DFT results

| formula | system | method | remark | result |
|---|---|---|---|---|
| Pt(111) with 0.9 Br/nm² on the terrace | etch step *PtBr + *Br → PtBr2(g) (the Pt is an adatom, and takes Br from the terrace), simulation cell with a 1.07 nm² cross-section parallel to the surface | RPBE//r2SCAN+rVV10 | not checked against measurements; its electronic state is in doubt | reaction energy to the adsorbed products, before desorption -0.29 eV |
| decomposition of chemisorbed or physisorbed Ti(NH2)Br2 to surface-bound Ti(NH2)Br and Br on N/Ti-terminated TiN(100) | - | RPBE//rev-vdW-DF2 | this method puts whole depositions too far uphill | ΔE_rxn (species adsorbed separately) 0.50 eV |
| amorphous-phase Si2N2O | reaction Si-N + NH3 → Si-NH2 + H-N of one molecule with one Si-N bond, a single typical 1.72 Å bond between the attacked Si (bound to 4 N) and the leaving N (bound to 3 Si, angles to the bond 118° and 128°) | PBE0-D3(BJ) on r2SCAN+rVV10 geometries | the same calculation in r2SCAN+rVV10 missed its lab check on reaction energies; a learned potential made the glass; other bonds change too; the attacked bond doesn't fully break | ΔrE relative to the infinitely separated molecule and glass, negative if exoergic 1.16 eV |
| unrelaxed (coherent) Ge0.875Sn0.125(001)-(2×1) layer with the in-plane lattice of Ge, −1.9% strain, H-terminated surface | reaction H* + H* → H2(g) (recombinative desorption) at the two atoms of one dimer (Ge-H and Ge-H), cell cross-section 2.56 nm² parallel to the surface | r2SCAN+rVV10 | not checked against measurements; one random arrangement of the alloy | reaction energy to the separated products 1.28 eV; reaction energy to the adsorbed products, before desorption 1.22 eV; desorption energy of the volatile product 0.05 eV |
| β-Si3N4(0001) surface terminated with 6.0 OH nm⁻² and 6.0 NH nm⁻² | reaction O-H* + HfCl4 → O-HfCl3* + HCl at a full inhibitor layer of (dimethylamino)trimethylsilane (bound by SiMe3(NMe2) + H* → SiC3H9* + C2H7N; 2.0 per nm²), less one molecule per cell,, cell footprint 1.50 nm² | rev-vdW-DF2//r2SCAN+rVV10 | not checked against measurements; the slab has a lower form | E(separated products) − E(separated reactants) -0.19 eV |
| reaction Ir(Cp)* + H* → Ir* + CpH* on Al/Ir-terminated IrAl(110) | - | optB88-vdW//rev-vdW-DF2 | this method puts whole depositions too far uphill | ΔE_rxn (species adsorbed separately) 0.89 eV |
| amorphous fluorinated silicon oxide (SiOF) with 7 at.% fluorine (simulation cell Si36F8O68) | reaction Si-F + NH3 → Si-NH2 + HF of one molecule with one Si-F bond, one typical 1.58 Å bond, first coordination shell of the target Si: 1 × F at 1.58 Å and 3 × O at 1.60, 1.61, 1.61 Å, leaving F 1-fold coordinated by Si | r2SCAN+rVV10 | this method missed its lab check on reaction energies; the glass is a bond-switching model | ΔEr (free gas + empty glass → reacted glass + free gaseous byproduct, < 0 if favorable) 0.78 eV |
| the reaction cyclo[CCH(O)CH2CH2CCHCH2CH2]* → cyclo[CCH(O)CH2CH2CCHCH2CH]* + H* on Ir(111) | - | RPBE//rev-vdW-DF2 | not checked against measurements | ΔE_rxn (species adsorbed separately) -0.55 eV |